Simulation summary

crystal  space group  theory  result
tribarium silicate  P-43m  DFT (r2SCAN)  main component V_zz of the EFG tensor at Ba -10.1 ×10²¹ V/m²; asymmetry parameter of the electric field gradient at Ba 0.00; magnitude of C_Q(Ba) 57.7 MHz; highest nuclear quadrupole resonance frequency of barium 28.8 MHz; main component V_zz of the EFG tensor at Si 0.00 ×10²¹ V/m²
Pb3Pt2NiY3  P-62m  DFT (r2SCAN)  main component V_zz of the EFG tensor at Pb 9.68 ×10²¹ V/m²; asymmetry parameter of the electric field gradient at Pb 0.88
SnAlSe  R-3m  r2SCAN+rVV10  main component V_zz of the EFG tensor at Se -20.9 ×10²¹ V/m²; asymmetry parameter of the electric field gradient at Se 0.00
FeLi2F6  P4_2/mnm  r2SCAN+U  main component V_zz of the EFG tensor at Li -0.081 ×10²¹ V/m²; asymmetry parameter of the electric field gradient at Li 0.65; magnitude of C_Q(Li) 0.078 MHz; highest nuclear quadrupole resonance frequency of lithium 0.042 MHz; main component V_zz of the EFG tensor at Fe -8.31 ×10²¹ V/m²; asymmetry parameter of the electric field gradient at Fe 0.31
Y4SbTe2Se  P2/m  r2SCAN+rVV10  main component V_zz of the EFG tensor at Sb -1.05 ×10²¹ V/m²; asymmetry parameter of the electric field gradient at Sb 0.73; magnitude of C_Q(Sb) 13.7 MHz; highest nuclear quadrupole resonance frequency of antimony 3.79 MHz; main component V_zz of the EFG tensor at Se -1.63 ×10²¹ V/m²; asymmetry parameter of the electric field gradient at Se 0.16
GaHf4C2Sb  P-6m2  DFT (r2SCAN)  main component V_zz of the EFG tensor at Sb -19.4 ×10²¹ V/m²; asymmetry parameter of the electric field gradient at Sb 0.00; magnitude of C_Q(Sb) 255 MHz; highest nuclear quadrupole resonance frequency of antimony 76.4 MHz
hcp lithium  P6_3/mmc  DFT (r2SCAN)  main component V_zz of the EFG tensor at Li 0.00 ×10²¹ V/m²
LaBa5Si6  Pnma  DFT (r2SCAN)  main component V_zz of the EFG tensor at La -8.99 ×10²¹ V/m²; asymmetry parameter of the electric field gradient at La 0.10; magnitude of C_Q(La) 44.8 MHz; highest nuclear quadrupole resonance frequency of lanthanum 9.59 MHz
Sc2Gd2Ge2O  I4/mmm  DFT (r2SCAN)  main component V_zz of the EFG tensor at Gd 2.39 ×10²¹ V/m²; asymmetry parameter of the electric field gradient at Gd 0.00; magnitude of C_Q(Gd) 73.3 MHz; highest nuclear quadrupole resonance frequency of gadolinium 36.7 MHz; main component V_zz of the EFG tensor at Sc -3.72 ×10²¹ V/m²; asymmetry parameter of the electric field gradient at Sc 0.13
CoK2FrO2  I4/mmm  DFT (r2SCAN)  main component V_zz of the EFG tensor at Fr -9.53 ×10²¹ V/m²; asymmetry parameter of the electric field gradient at Fr 0.02; main component V_zz of the EFG tensor at K 3.92 ×10²¹ V/m²; asymmetry parameter of the electric field gradient at K 0.00; magnitude of C_Q(K) 5.72 MHz; highest nuclear quadrupole resonance frequency of potassium 2.86 MHz
Zr4NbC4  I4/m  DFT (r2SCAN)  main component V_zz of the EFG tensor at Zr 5.22 ×10²¹ V/m²; asymmetry parameter of the electric field gradient at Zr 0.36; magnitude of C_Q(Zr) 22.2 MHz; highest nuclear quadrupole resonance frequency of zirconium 6.51 MHz; main component V_zz of the EFG tensor at Nb 20.2 ×10²¹ V/m²; asymmetry parameter of the electric field gradient at Nb 0.00
double perovskite ScLiK2F6  -  DFT (r2SCAN)  main component V_zz of the EFG tensor at K 0.00 ×10²¹ V/m²; main component V_zz of the EFG tensor at Li 0.00 ×10²¹ V/m²; main component V_zz of the EFG tensor at Sc 0.00 ×10²¹ V/m²; main component V_zz of the EFG tensor at F 2.42 ×10²¹ V/m²; asymmetry parameter of the electric field gradient at F 0.00
C11H7Cl2NS  P2_1  r2SCAN+rVV10  main component V_zz of the EFG tensor at N -8.99 ×10²¹ V/m²; asymmetry parameter of the electric field gradient at N 0.07; magnitude of C_Q(N) 4.44 MHz; highest nuclear quadrupole resonance frequency of nitrogen 3.41 MHz; main component V_zz of the EFG tensor at S -22.6 ×10²¹ V/m²; asymmetry parameter of the electric field gradient at S 0.83
BaLaCuS3  Pnma  DFT (r2SCAN)  main component V_zz of the EFG tensor at Ba -2.74 ×10²¹ V/m²; asymmetry parameter of the electric field gradient at Ba 0.70; magnitude of C_Q(Ba) 15.7 MHz; highest nuclear quadrupole resonance frequency of barium 8.45 MHz; main component V_zz of the EFG tensor at La 6.66 ×10²¹ V/m²; asymmetry parameter of the electric field gradient at La 0.63
UGaLiBr6  P-31c  r2SCAN+U  main component V_zz of the EFG tensor at Li 0.015 ×10²¹ V/m²; asymmetry parameter of the electric field gradient at Li 0.58; magnitude of C_Q(Li) 0.015 MHz; highest nuclear quadrupole resonance frequency of lithium 0.008 MHz; main component V_zz of the EFG tensor at Ga -0.64 ×10²¹ V/m²; asymmetry parameter of the electric field gradient at Ga 0.35
AlBeF5  C2/c  DFT (r2SCAN)  main component V_zz of the EFG tensor at Be 0.074 ×10²¹ V/m²; asymmetry parameter of the electric field gradient at Be 0.92; magnitude of C_Q(Be) 0.095 MHz; highest nuclear quadrupole resonance frequency of beryllium 0.054 MHz; main component V_zz of the EFG tensor at Al 0.39 ×10²¹ V/m²; asymmetry parameter of the electric field gradient at Al 0.42
SnAlMn4C2  P-6m2  DFT (r2SCAN)  main component V_zz of the EFG tensor at C 0.45 ×10²¹ V/m²; asymmetry parameter of the electric field gradient at C 0.00
CuZrTe2  P21/m  r2SCAN+rVV10  main component V_zz of the EFG tensor at Cu 1.47 ×10²¹ V/m²; asymmetry parameter of the electric field gradient at Cu 0.50; magnitude of C_Q(Cu) 7.83 MHz; highest nuclear quadrupole resonance frequency of copper 4.08 MHz; main component V_zz of the EFG tensor at Zr -3.93 ×10²¹ V/m²; asymmetry parameter of the electric field gradient at Zr 0.66
BaSrMgSi2O7  P21  DFT (r2SCAN)  main component V_zz of the EFG tensor at Ba -11.2 ×10²¹ V/m²; asymmetry parameter of the electric field gradient at Ba 0.41; magnitude of C_Q(Ba) 64.1 MHz; highest nuclear quadrupole resonance frequency of barium 32.9 MHz; main component V_zz of the EFG tensor at Sr -3.76 ×10²¹ V/m²; asymmetry parameter of the electric field gradient at Sr 0.51
TiHf2Ca3As6  C2/m  DFT (r2SCAN)  main component V_zz of the EFG tensor at Hf -4.98 ×10²¹ V/m²; asymmetry parameter of the electric field gradient at Hf 0.01; magnitude of C_Q(Hf) 406 MHz; highest nuclear quadrupole resonance frequency of hafnium 86.9 MHz; main component V_zz of the EFG tensor at Ti -1.26 ×10²¹ V/m²; asymmetry parameter of the electric field gradient at Ti 0.03
Ga3ZnSc4  Pmm2  DFT (r2SCAN)  main component V_zz of the EFG tensor at Zn 4.26 ×10²¹ V/m²; asymmetry parameter of the electric field gradient at Zn 0.36; magnitude of C_Q(Zn) 12.6 MHz; highest nuclear quadrupole resonance frequency of zinc 3.68 MHz
K2AsH  Cmcm  r2SCAN+rVV10  main component V_zz of the EFG tensor at K -0.34 ×10²¹ V/m²; asymmetry parameter of the electric field gradient at K 0.41; magnitude of C_Q(K) 0.498 MHz; highest nuclear quadrupole resonance frequency of potassium 0.256 MHz; main component V_zz of the EFG tensor at As 28.7 ×10²¹ V/m²; asymmetry parameter of the electric field gradient at As 0.00
Ti4P3  I-43d  DFT (r2SCAN)  main component V_zz of the EFG tensor at Ti 0.98 ×10²¹ V/m²; asymmetry parameter of the electric field gradient at Ti 0.00; magnitude of C_Q(Ti) 5.84 MHz; highest nuclear quadrupole resonance frequency of titanium 1.25 MHz; main component V_zz of the EFG tensor at P 3.72 ×10²¹ V/m²; asymmetry parameter of the electric field gradient at P 0.00
Rh6Ge2Si  P-62m  DFT (r2SCAN)  main component V_zz of the EFG tensor at Ge 7.34 ×10²¹ V/m²; asymmetry parameter of the electric field gradient at Ge 0.00; magnitude of C_Q(Ge) 34.8 MHz; highest nuclear quadrupole resonance frequency of germanium 5.80 MHz; main component V_zz of the EFG tensor at Si -1.17 ×10²¹ V/m²; asymmetry parameter of the electric field gradient at Si 0.00